formula, system, theory, remark, result
amorphous In-Zn oxide (In:Zn = 1:3), "O atom (bonded to 2 In and 2 Zn; 2.67 Å from the defect) at an O vacancy (charge +2; the missing O was bonded to 4 In; nearest metals In at 2.2 Å, In at 2.5 Å, In at 2.6 Å, In at 2.6 Å and Zn at 2.9 Å)", LAK on r2SCAN geometries, such values missed their lab check; a learned potential made the glass, NQCC C_Q for ¹⁷O 3.82 MHz
•Si≡Si3 defect near the Al2O3/Si(001) interface, "0.5 Å into the Si from interface 2, the lower (001) face of Si against Al2O3, total charge 0, reaction: Si• + HF → Si-F + H", r²SCAN, "one path at one site in one model; the released atom ends up bonded, not free; an end point may not be fully relaxed; more than one step, with one saddle converged; not checked against measurements", transition-state energy relative to the isolated neutral dangling bond and gas-phase HF -0.15 eV
monoclinic HfO2, "tungsten-for-hafnium substitution (WHf), net spin 0 μB at charge +2 and 1 μB at charge +1", r²SCAN, the host also self-traps holes; such values missed their lab check, emission FWHM at 0 K for hole capture in charge state +1 0.51 eV
"antipolar orthorhombic (Pbca) HfO2 with La on 6.25% of the cation sites, Sc on 6.25% of the cation sites and compensating vacancies on 3.12% of the O sites", "stress-free, one quasi-random Hf28La2Sc2O62 cell", r2SCAN+rVV10, -, effective number of nearest neighbors of O 3.3; average bond length of O 2.132 Å